Simulation summary

| compound | space group | case | functional | remark | result |
|---|---|---|---|---|---|
| AgCu2I4 | P-42m | +2.4% biaxial strain in the (001) plane, other dimensions held | HSE06 | - | strain energy per atom 4.671 meV/atom; avg. in-plane stress (+ = tension) 0.929 GPa |
| Sn2S3Te | P-3m1 | +1% biaxial strain in the (0001) plane, other dimensions held | r2SCAN+D3(BJ) | - | strain energy per atom 2.273 meV/atom; avg. in-plane stress (+ = tension) 1.386 GPa |
| ZrS (zirconium sulfide) | P4/nmm | -1% biaxial strain parallel to (001) | PET-MAD-S 1.6 (machine-learned potential) | doubtful: it relaxed to a cell whose proportions differ from the given one's by over 8% | strain energy per atom 3.557 meV/atom; avg. in-plane stress (+ = tension) -3.027 GPa |
| GeZr2S3Se3 | P3m1 | -1.5% biaxial strain parallel to (10-10) | r2SCAN+rVV10 | - | strain energy per atom 2.870 meV/atom; avg. in-plane stress (+ = tension) -1.374 GPa |
| SnO (tin oxide) | Pmn21 | -2% biaxial strain parallel to (001) | r2SCAN+rVV10 | - | strain energy per atom 2.655 meV/atom; avg. in-plane stress (+ = tension) -1.130 GPa |
| LiScSn2O6 (lithium scandium tin oxide) | R3 | +2.4% strain applied along the [0001] axis | r2SCAN | - | strain energy per atom 3.999 meV/atom; uniaxial stress (+ tensile, − compressive) 4.700 GPa |
| full-Heusler ZrRu2Sn | - | +0.5% biaxial strain parallel to (001) | MACE-MPA-0 (machine-learned potential) | - | strain energy per atom 0.758 meV/atom; avg. in-plane stress (+ = tension) 1.452 GPa |
| Cu2CdSiSSe3 | Cm | -1.6% strain applied along the [100] axis | r2SCAN | - | strain energy per atom 1.299 meV/atom; uniaxial stress (+ tensile, − compressive) -1.215 GPa |